Formula	Symmetry	System	Method	Remark	Surface energy [J/m2]
(10-11)-oriented Pd3S2 surface	R32	13.1 Å film	TM	doubtful: it includes the strain energy of another functional's geometry	0.72